First-principles data

MnTa2O6 (space group P42/mnm) was studied in DFT (PBE), where its net magnetic moment μ equals 0.0 μB per atom. Within HSE06 hybrid DFT, RbPdF3 (space group Pm-3m, #221) is found to have a net magnetic moment μ of 0.0 μB per atom. Within r2SCAN+U, FeAsO4 (space group C2221) is found to have a net magnetic moment μ of 0.0 μB per atom. UIrGe (space group Pnma, #62) was studied in DFT (PBE), where its net magnetic moment μ equals 0.0 μB per atom. ZrVP (space group Pnma) was studied in r2SCAN meta-GGA, where its net magnetic moment μ equals 0.0 μB per atom. NbVAs (space group P4/nmm, #129) was studied in r2SCAN meta-GGA, where its net magnetic moment μ equals 0.0 μB per atom. Within r2SCAN+rVV10, Na2Zn3S4 (space group Ibam) is found to have a net magnetic moment μ of 0.0 μB per atom. CaBiO2Cl (space group I4mm) was studied in r2SCAN meta-GGA, where its net magnetic moment μ equals 0.0 μB per atom.